According to r2SCAN meta-GGA, Ge1 Hf1 Pt1 (space group P31m) (remark: doubtful: the cell's symmetry or starting geometry may have kept it from a lower structure) has an a of 6.723 Å. According to r2SCAN meta-GGA, the point defect Na_Sr (site 2 of 3) in Fe1 Mn2 O9 Sr3 (space group P3m1) (1-in-9 replacement) has an a of 5.365 Å, a c of 6.571 Å, a doped-site bond distance d_avg, averaged over the 12 nearest neighbours of 2.704 Å and a volumetric strain based on volume per atom of -1.109 %. At the r2SCAN meta-GGA level, C5 Ta3 Zr2 (space group I4/mmm) shows an a of 3.227 Å and a c of 22.77 Å. According to r2SCAN meta-GGA, Al substituting for Pd (site 3 of 3) in vysotskite (PdS) (space group P42/m) (1 in 16) has an a of 6.476 Å, a c of 6.655 Å, a doped-site bond distance d_avg, averaged over the 4 nearest neighbours of 2.397 Å and a volumetric strain based on volume per atom of 0.357 %. According to HSE06 hybrid DFT, F1 Li1 O4 Si1 Sr2 (space group P2_1/m) has an a of 6.565 Å, a lattice constant b of 5.415 Å and a c of 6.929 Å. At the r2SCAN meta-GGA level, Pt3Ag2 (space group P1) shows an a of 4.892 Å, a lattice constant b of 4.902 Å and a c of 7.441 Å. At the r2SCAN+D3(BJ) level, Ca3Sb2S4Te2 (space group C2/m) shows an a of 7.059 Å, a lattice constant b of 4.075 Å and a c of 20.10 Å. At the r2SCAN meta-GGA level, Ge substituting for Si in Ba3SiI2 (space group Fddd) (1 in 4) shows an a of 10.15 Å, a lattice constant b of 14.18 Å, a c of 29.77 Å, a doped-site bond distance d_avg, averaged over the 6 nearest neighbours of 3.276 Å and a volumetric strain based on volume per atom of 0.041 %. At the r2SCAN meta-GGA level, the point defect In_Ta in Re3 S4 Ta1 Te4 (space group R3m) (1-in-4 replacement) shows an a of 7.071 Å, a c of 19.06 Å, a doped-site bond distance d_avg, averaged over the 3 nearest neighbours of 2.627 Å and a volumetric strain based on volume per atom of 2.627 %. At the r2SCAN meta-GGA level, MoMn2Al (space group Fm-3m) (remark: doubtful) shows an a of 6.141 Å. At the r2SCAN meta-GGA level, Pb8SSe7 (space group Pmmm) shows an a of 4.348 Å, a lattice constant b of 8.699 Å and a c of 12.33 Å. At the r2SCAN meta-GGA level, Au2 Ca1 Cu1 In3 Y2 (space group Amm2) shows an a of 3.750 Å, a lattice constant b of 13.56 Å, a c of 7.854 Å, a theoretical density of 8.478 g/cm³, a mean nearest-neighbour distance of 2.876 Å and a min. internuclear distance of 2.705 Å. According to r2SCAN meta-GGA, Rh5PtAl6 (space group C2/m) has an a of 4.143 Å, a lattice constant b of 12.42 Å and a c of 6.258 Å. According to r2SCAN+rVV10, Cl1 I2 Ti1 (space group Ama2) (remark: doubtful: the cell's symmetry or starting geometry may have kept it from a lower structure) has an a of 6.392 Å, a lattice constant b of 6.991 Å and a c of 11.92 Å. According to r2SCAN meta-GGA, the point defect Hf_Nb (site 1 of 3) in C2 N2 Nb3 Ta5 (space group P3m1) (1-in-12 replacement) has an a of 3.115 Å, a c of 19.62 Å, a doped-site bond distance d_avg, averaged over the 3 nearest neighbours of 2.246 Å and a volumetric strain based on volume per atom of 0.383 %. According to r2SCAN meta-GGA, the point defect Ag_Au in Au1 Ge3 Sr2 (space group Fmmm) (1-in-4 replacement) has an a of 8.663 Å, a lattice constant b of 9.286 Å, a c of 14.96 Å, a doped-site bond distance d_avg, averaged over the 3 nearest neighbours of 2.529 Å and a volumetric strain based on volume per atom of 0.173 %. According to r2SCAN meta-GGA, Li substituting for Cu (6-fold site) in Cu4GaP10 (space group R3m) (1 in 8) has an a of 7.104 Å, a c of 17.61 Å, a doped-site bond distance d_avg, averaged over the 6 nearest neighbours of 2.644 Å and a volumetric strain based on volume per atom of 1.654 %. At the GGA-PBEsol level, the point defect Ni_Co (site 4 of 5) in Co9 Ir1 (space group P-6m2) (doped with 2.78% nickel) shows an a of 2.518 Å, a c of 19.91 Å, a doped-site bond distance d_avg, averaged over the 12 nearest neighbours of 2.479 Å and a volumetric strain based on volume per atom of 0.035 %. At the r2SCAN meta-GGA level, Zn substituting for In in Pd5In2Ge (space group Pbam) (1 in 8) shows an a of 5.626 Å, a lattice constant b of 10.82 Å, a c of 4.197 Å, a doped-site bond distance d_avg, averaged over the 10 nearest neighbours of 2.739 Å and a volumetric strain based on volume per atom of -1.321 %. According to r2SCAN meta-GGA, Sc1 Zn2 (space group P-62m) has an a of 7.025 Å and a c of 3.576 Å. At the HSE06 hybrid DFT level, the point defect I_S in Cu1 K1 S1 (space group Pnma) (1-in-8 replacement) shows an a of 10.62 Å, a lattice constant b of 5.407 Å, a c of 6.591 Å, a doped-site bond distance d_avg, averaged over the 2 nearest neighbours of 2.727 Å and a volumetric strain based on volume per atom of 4.038 %. According to r2SCAN meta-GGA, the point defect Au_Cu in Cu1 Hf1 Sn1 (space group P31m) (1-in-9 replacement) has an a of 6.498 Å, a c of 4.578 Å, a doped-site bond distance d_avg, averaged over the 8 nearest neighbours of 2.800 Å and a volumetric strain based on volume per atom of 1.312 %. At the r2SCAN meta-GGA level, the point defect Al_Zn (site 2 of 3) in Ca2 Pd1 Pt3 Zn4 (space group C222) (1-in-12 replacement) shows an a of 5.904 Å, a lattice constant b of 5.894 Å, a c of 10.59 Å, a doped-site bond distance d_avg, averaged over the 4 nearest neighbours of 2.480 Å and a volumetric strain based on volume per atom of 0.129 %. At the r2SCAN meta-GGA level, Mn1 Ni2 Pd9 (space group P4/mmm) shows an a of 3.850 Å and a c of 11.56 Å.